Computed values

When AlNY$_3$ (Pm$\bar{3}$m) is calculated with r2SCAN, the net magnetic moment μ is 0.0 μ_B/atom. When Ti2Os (P-3m1) is calculated with r2SCANh, the calculated VBM–CBM gap is 0.0 eV. We ran r2SCAN with independent particles and r2SCAN's gap, where absorption reaches 1 per μm on As$_2$HNa$_5$ (P4mm) and found that its photon energy at which the absorption coefficient reaches 1 μm⁻¹ is 0.95 eV. We ran LDA on BPt$_2$ (Pnnm) and found that its absorption length at 30.4 nm (TDDFT) is 10.5 nm, its absorption length at 58.4 nm (TDDFT) is 5.6 nm, its reflectance at a wavelength of 30.4 nm from time-dependent density functional theory is 2.73 % and its reflectance at a wavelength of 58.4 nm from time-dependent density functional theory is 20.6 %. We ran r2SCAN+rVV10 on ordered Ta$_{0.5}$Nb$_{0.5}$O$_2$ (Cmmm) and found that its enthalpy of formation is -2.8 eV/atom. When Li2BeGe (P63/mmc) is calculated with r2SCAN, the net magnetic moment μ is 0.0 μ_B/atom. We ran PBEsol on CaMgSi (Pnma) (wavelength: 300, thickness: 10) and found that its reflectivity at 300 nm is 54 %, its plasmonic FOM (−Re ε/Im ε) at 300 nm is 0.62, its L* is 82, its redness (a*) is -3, its yellowness (b*) is 3 and its CIELAB chroma is 4. When Cl$_6$Mg$_3$Tl$_2$ (P$\bar{3}$m1) is calculated with r2SCAN+rVV10, for the best-conducting or the mean polarisation, the lowest plasmon energy for the electric field along the most conductive direction or averaged over directions is 2.96 eV. When K$_2$Se (Pnma) is calculated with HSE06, the calculated min. direct gap is 2.88 eV. When SnTe$_4$ThTl$_2$ (Imma) is calculated with r2SCAN+rVV10 (remark: without LO-TO splitting), the highest phonon wavenumber at q = 0 (without LO–TO splitting) is 131 cm^-1. When Lu$_4$Nb$_2$O$_{11}$ (R32) is calculated with r2SCAN, the net magnetic moment μ is 0.0 μ_B/atom. When Li2CaGeO4 (Pmn21) is calculated with r2SCAN, the mass per unit volume is 3.49 g/cm³, the energy relative to the most stable decomposition products is 13 meV/atom and the cohesive energy (E$_{coh}$) is 5.00 eV/atom.